DFT results

Within transition-state theory on optB88-vdW//r²SCAN+rVV10, the reaction Ru(tmm)(CO)3 → C7H5O3Ru* + H* (by C-H scission; Ru(tmm)(CO)3 = tricarbonyl(trimethylenemethane)ruthenium) at a full inhibitor layer of bis(dimethylamino)dimethylsilane (bound by SiMe2(NMe2)2 → SiC6H17N2* + ½ H2; 1.9 per nm²) on Ru (0001), bare (1.57 nm² supercell, gas pressure 10 Pa) (remark: not checked against measurements; an unconfirmed saddle; the inhibitors move aside, over an unknown barrier; with estimated vibrations) is found to have an Arrhenius activation energy for reaction from the adsorbed state (250 °C) of 1.09 eV, a log10 k_fwd (k_fwd in s⁻¹, adsorbed reactant) at 250 °C of 2.0, a log10 of the backward rate constant (s⁻¹) at 250 °C of 6.7 and a decadic logarithm of the reaction probability per incident molecule at 250 °C of -10.6.

CaCu5 in No. 191 was studied in PBEsol + Boltzmann transport (remark: the same calculation in r2SCAN missed its lab check), where its a-axis electron mean free path at 295 K, ρλ/ρph equals 18.3 nm, its c-axis electron mean free path at 295 K, ρλ/ρph equals 17.8 nm, its current-weighted electron mean free path along the a axis at 295 K equals 20.2 nm and its electron mean free path along [001], weighted by contribution to the current, at 295 K equals 18.2 nm.

Within transition-state theory on rev-vdW-DF2//r²SCAN+rVV10, the reaction BH3(g) → BH2* + H* (dissociative adsorption) at the two atoms of one dimer (bare Ge and bare Ge) on otherwise Cl-terminated Ge(001)-(2×1) (in-plane supercell area 2.56 nm²) (remark: r2SCAN+rVV10 missed its lab check on barriers) is found to have a lg(k/s⁻¹), adsorbed state → TS, at 300 °C of 11.8, a lg(k/s⁻¹), adsorbed state → TS, at 400 °C of 12.0 and a lg(k/s⁻¹), adsorbed state → TS, at 500 °C of 12.2.

the aqueous cleavage of the In-O bond of In(OH)2(H2O)-OGa(OH)2(H2O) (a cluster model of an oxide of In, Ga, Zn or Sn, such as IGZO or ITO) by F⁻ (explicit solvation by 3 further H2O, 1 mol dm⁻³ etchant, mechanism in which the metal first coordinates the new ligand) was studied in r²SCAN-D4/SMD//B3LYP-D4 (remark: this method missed its lab check; the change with temperature is unreliable; the metal has fewer neighbors than in many solids, so may react far more easily than its film; the metal may hold too few waters; ωB97M-V's barriers on metals are below measured ones; forms with a further bridge, which can be much lower, were left out), where its log10 of the Eyring rate constant per bond (s⁻¹) at 80 °C and 1 M etchant equals 8.6.